Computed values

compound, symmetry, theory, result, measured
triclinic C18H16O4S2, P-1, r²SCAN+rVV10 shifted to the HSE06 gap, "n(589 nm) at 48° from the a axis 1.70; refractive index (589 nm, 41° from c) 2.12; n(589 nm) at 49° from the a axis 3.69", -
monoclinic Rb2HgCl4, P21/m, r²SCAN+rVV10 shifted to the HSE06 gap, "refractive index n along [010] at λ = 589 nm 1.71; principal refractive index at 589 nm (axis close to the bc-plane normal) 1.73; refractive index (589 nm, 9° from c) 1.75", -
monoclinic Sr3CoIrO6, C2/c, r²SCAN+U shifted to the HSE06 gap, "refractive index (589 nm, 30° from c) 1.67; refractive index n along [010] at λ = 589 nm 1.90; n(589 nm) at 33° from the a axis 2.18", -
trigonal KTlIrF6, P-31c, r²SCAN shifted to the HSE06 gap, refractive index perpendicular to the c axis at 589 nm 1.87; index of refraction along c at a wavelength of 589 nm 1.69, -
triclinic C16H11N5S2, P-1, r²SCAN+rVV10 shifted to the HSE06 gap, "RI at 589 nm (vibration direction 38° from b) 1.67; n(589 nm) at 48° from the a axis 2.21; refractive index (589 nm, 17° from c) 2.50", -
orthorhombic Mg2SiO4, Fddd, r²SCAN shifted to the HSE06 gap, refractive index for 589 nm light polarised parallel to the a-axis 1.66; refractive index n along [010] at λ = 589 nm 1.67; index of refraction along c at a wavelength of 589 nm 1.65, "Mg2SiO4 (forsterite, Pnma): refractive index 1.66 (at 589 nm); Mg2SiO4 (olivine): refractive index 1.651 (at 589 nm, mean index)"
Rb3NpGe2O8, C2/m, r²SCAN shifted to the HSE06 gap, index of refraction along c at a wavelength of 589 nm 1.77; refractive index n along [010] at λ = 589 nm 1.78; refractive index along a* (λ = 589 nm) 1.84, -
hexagonal ScH2Br3, P63/mmc, r²SCAN+rVV10 shifted to the HSE06 gap, refractive index perpendicular to the c axis at 589 nm 1.84; index of refraction along c at a wavelength of 589 nm 1.97, -
KAg2OsCl8, P-1, r²SCAN+rVV10 shifted to the HSE06 gap, "RI at 589 nm (vibration direction 33° from b) 1.35; refractive index (589 nm, 33° from c) 1.87; n(589 nm) at 10° from the a axis 2.09", -
hexagonal BaReH9, P63/mmc, r²SCAN shifted to the HSE06 gap, refractive index perpendicular to the c axis at 589 nm 1.94; index of refraction along c at a wavelength of 589 nm 2.00, -
CaSO4·2H2O gypsum, -, r²SCAN+rVV10 shifted to the HSE06 gap, "refractive index (589 nm, 10° from c) 1.56; principal refractive index at 589 nm (axis close to the bc-plane normal) 1.57; refractive index n along [010] at λ = 589 nm 1.57", "refractive index 1.53 (gypsum, at 589 nm)"
tetragonal Sr3TiVO7, I4mm, r²SCAN+U shifted to the HSE06 gap, refractive index perpendicular to the c axis at 589 nm 2.14; index of refraction along c at a wavelength of 589 nm 2.23, -
monoclinic C4H12AgCsN2O8S4, C2/c, r²SCAN+rVV10 shifted to the HSE06 gap, "refractive index n along [010] at λ = 589 nm 1.65; n(589 nm) at 53° from the a axis 1.66; refractive index (589 nm, 25° from c) 1.68", -
monoclinic Li2P2Se6, C2/m, r²SCAN shifted to the HSE06 gap, refractive index n along [010] at λ = 589 nm 2.85; index of refraction at 589 nm for light polarized perpendicular to the ab-plane 2.91; refractive index for 589 nm light polarised parallel to the a-axis 3.33, -
hexagonal KZnAs, P63/mmc, r²SCAN+rVV10 shifted to the HSE06 gap, refractive index perpendicular to the c axis at 589 nm 3.36; index of refraction along c at a wavelength of 589 nm 2.38, -
trigonal WMoTe2Se2, P3m1, r²SCAN+rVV10 shifted to the HSE06 gap, refractive index perpendicular to the c axis at 589 nm 5.09; index of refraction along c at a wavelength of 589 nm 3.75, -